1. amorphous SiO₂ with 4.1 OH/nm², reaction O-H* + O-PCl2* → (O)2PCl* + HCl (later ligand exchange; following O-H* + PCl3 → O-PCl2* + HCl; the grafted P is bonded to one O of the surface), in-plane supercell area 1.45 nm²: transition-state theory on HSE06-D3(BJ)//r2SCAN+rVV10 (remark: r2SCAN+rVV10 missed its lab check on barriers; one patch of a glass that a learned potential made) log₁₀ of the first-order rate constant for barrier crossing at 100 °C, in s⁻¹ -5.6, log₁₀ of the first-order rate constant for barrier crossing at 200 °C, in s⁻¹ -1.9, log₁₀ of the first-order rate constant for barrier crossing at 300 °C, in s⁻¹ 0.6, log₁₀ of the first-order rate constant for barrier crossing at 400 °C, in s⁻¹ 2.3